Simulation summary

Q: What does PBE give for monoclinic Mg2ScGa3O8 (Cm, no. 8) ((001) biaxial strain, ε = -0.75%)?
A: The unit cell dimension a is 16.92 Å, the cell length b is 3.261 Å, the lattice parameter c is 5.744 Å, the density ρ is 4.538 g/cm³, the avg. NN distance rNN is 1.966 Å and the minimum distance from Ga to its nearest neighbors is 1.891 Å.

As measured, unstrained BeO (P63mc) has a density of 3 g/cm³ (fiber). As measured, unstrained BeO (wurtzite, P63mc) has a = 2.695, c = 4.39 Å.
Q: What does PBEsol give for bromellite (BeO) (ε_[11-20] = +3%, uniaxial)?
A: The unit cell dimension a is 2.700 Å, the lattice parameter c is 4.359 Å, the density ρ is 2.963 g/cm³, the avg. NN distance rNN is 1.647 Å, the minimum distance from O to its nearest neighbors is 1.647 Å and the distance from O to its farthest first-shell neighbor is 1.666 Å.